When HgSn3SbAs (P21/m) is calculated with DFT-r2SCAN, the superconducting gap variation over the Fermi surface (r2SCAN) is 23 %, the clean-limit coherence length (r2SCAN) is 118 nm, the r2SCAN London penetration depth λL in the clean limit is 47 nm, the r2SCAN-calculated λ × mean-squared phonon energy is 92 meV² and the α²F-weighted log-average phonon energy from r2SCAN is 7.5 meV.

We ran DFT-r2SCAN on orthorhombic Nb₂TiC₃ (Immm) and found that its superconducting gap variation over the Fermi surface (r2SCAN) is 35 %, its clean-limit coherence length (r2SCAN) is 79 nm, its r2SCAN London penetration depth λL in the clean limit is 41 nm, its r2SCAN-calculated λ × mean-squared phonon energy is 1324 meV², its α²F-weighted log-average phonon energy from r2SCAN is 33.6 meV and its superconducting thermodynamic critical field Bc at T = 0 K is 79 mT.

We ran DFT-r2SCAN on hexagonal Nb₅C₄N (P6̄m2) and found that its superconducting gap variation over the Fermi surface (r2SCAN) is 51 %, its clean-limit coherence length (r2SCAN) is 61 nm, its intrinsic London penetration depth is 88 nm, its r2SCAN-calculated λ × mean-squared phonon energy is 1103 meV² and its α²F-weighted log-average phonon energy from r2SCAN is 30.8 meV.

When Nd2NiRh3Ge4 (P-4m2) is calculated with DFT-r2SCAN, the superconducting gap variation over the Fermi surface (r2SCAN) is 32 %, the ξ_clean is 47 nm, the r2SCAN London penetration depth λL in the clean limit is 84 nm, the r2SCAN-calculated λ × mean-squared phonon energy is 221 meV² and the α²F-weighted log-average phonon energy from r2SCAN is 14.1 meV.

When hexagonal OsPr₆Te₂ (P6̄2m) is calculated with DFT-r2SCAN, the superconducting gap variation over the Fermi surface (r2SCAN) is 48 %, the ξ_clean is 83 nm, the r2SCAN London penetration depth λL in the clean limit is 155 nm, the r2SCAN-calculated λ × mean-squared phonon energy is 47 meV² and the α²F-weighted log-average phonon energy from r2SCAN is 5.5 meV.

When tetragonal ThHo₈ (I4/mmm) is calculated with DFT-r2SCAN, the superconducting gap variation over the Fermi surface (r2SCAN) is 34 %, the clean-limit coherence length (r2SCAN) is 45 nm, the r2SCAN London penetration depth λL in the clean limit is 91 nm, the λ × mean-squared phonon energy is 68 meV² and the α²F-weighted log-average phonon energy from r2SCAN is 8.0 meV.

When HfTaN2 (Pbcm) is calculated with DFT-r2SCAN, the superconducting gap variation over the Fermi surface (r2SCAN) is 58 %, the clean-limit coherence length (r2SCAN) is 485 nm, the intrinsic London penetration depth is 59 nm, the r2SCAN-calculated λ × mean-squared phonon energy is 603 meV² and the α²F-weighted log-average phonon energy from r2SCAN is 24.6 meV.